First-principles data

With DFT-HSE06, we obtain for Na2PdTeSe (Cmc21) a theoretical band gap of 1.30 eV.